Calculated properties

hexagonal AlN (P6_3mc), Pt(i) diffusion, wurtzite, q=0 by hybrid DFT (HSE06) -> ΔEm for migration in the (0 0 1) plane 1.27 eV
hexagonal Ba2InAlO5 (P6_3/mmc), Ba(i) diffusion, ion charge: 2, path: the easiest by r2SCAN on a learned potential's paths -> Em 0.55 eV
strontium fluorapatite (Sr5(PO4)3F), fluorine vacancy (V(F)) diffusion, ion charge: -1, path: the easiest by r2SCAN on a learned potential's paths -> Em 0.44 eV
cubic In2O3 (Ia-3), V(In)-mediated Sn(In) diffusion, bixbyite, q=-2 by hybrid DFT (HSE06) -> E_mig for 3D diffusion 2.78 eV, highest TS energy among impurity hops 2.77 eV
ZrO2, H(i) diffusion, tetragonal, q=-1 by hybrid DFT (HSE06) (remark: this method missed its lab check) -> barrier to long-range migration in 3D 1.07 eV
BAs, Ge(i) diffusion, zinc-blende, q=+2 by RPA+ on r2SCAN's orbitals (remark: In r2SCAN a form with the displaced host atom further from the guest, or the host further rearranged, lies up to 0.7 eV below the lowest compact form; this method missed its lab check) -> barrier to long-range migration in 3D 1.74 eV
InP (F-43m), Sn migration by the interstitial mechanism, zinc-blende, charge +2 by DFT (r2SCAN) -> E_mig for 3D diffusion 0.94 eV
HfO2 (Pca21), S migration by the vacancy mechanism, polar orthorhombic, on O's site, paired with a vacancy of O, charge +2 by DFT (r2SCAN) -> [0 0 1] migration barrier 1.59 eV, highest TS energy among impurity hops 0.43 eV, (0 1 0) in-plane migration barrier (upper bound) 1.92 eV, upper limit of the migration energy for three-dimensional diffusion 2.14 eV
C, Cr migration by the interstitial mechanism, diamond-cubic, charge 0 by CCSD(T) embedded in RPA+ (remark: At the highest saddle the closed shell isn't the lowest electronic state; In earlier runs, with structures that HSE06 relaxed itself, its barrier was 2.75 eV, so r2SCAN's may not suit this or the later methods; The program warned of embedding_orbital_count_uncertain) -> barrier to long-range migration in 3D 3.33 eV
InGaAs2 (P-4m2), Li migration by the interstitial mechanism, ordered zinc-blende, charge +1 by DFT (r2SCAN) -> ΔEm for migration in the (0 0 1) plane 0.52 eV, upper limit of the migration energy for three-dimensional diffusion 0.59 eV
ZnTe, Pt migration by the interstitial mechanism, zinc-blende, charge 0 by hybrid DFT (HSE06) (remark: this method missed its lab check) -> barrier to long-range migration in 3D 0.54 eV
cubic SiC (F-43m), P(i) diffusion, 3C, q=+1, unpaired electrons: 2 by DFT (r2SCAN) (remark: If the spin changes on the way, to 0 unpaired electrons, the barrier in HSE06 could be as low as 2.20 eV) -> E_mig for 3D diffusion 2.35 eV
ZnSe (F-43m), N migration by the interstitial mechanism, zinc-blende, charge +1, unpaired electrons: 2 by hybrid DFT (HSE06) (remark: If the spin changes on the way, to 0 unpaired electrons, the barrier in r2SCAN could be as low as 0.99 eV; If the spin changes on the way, to 0 unpaired electrons, the barrier in HSE06 could be as low as 1.06 eV; In r2SCAN, in the smaller cell, this record's own spin lies at only 0.99 eV at the highest saddle of the path with 0 unpaired electrons) -> E_mig for 3D diffusion 1.35 eV
Ga2O3, Mo(i) diffusion, β-phase, q=+2, unpaired electrons: 2 by DFT (r2SCAN) (remark: In r2SCAN a form with the displaced host atom further from the guest, or the host further rearranged, lies up to 0.3 eV below the lowest compact form; this method missed its lab check) -> [0 1 0] migration barrier 1.35 eV
GaP, Mo(i) diffusion, zinc-blende, q=0 by DFT (r2SCAN) (remark: If the spin changes on the way, to 4 unpaired electrons, the barrier in r2SCAN could be as low as 1.72 eV; If the spin changes on the way, to 4 unpaired electrons, the barrier in HSE06 could be as low as 1.74 eV; If the spin changes on the way, to 2 unpaired electrons, the barrier in r2SCAN in the smaller cell could be as low as 2.10 eV) -> barrier to long-range migration in 3D 2.35 eV
monoclinic Sr2PdZrO6 (P2_1/c), oxygen vacancy (V(O)) diffusion, ion charge: -2, path: the easiest by HSE06 on a learned potential's paths -> Em 0.98 eV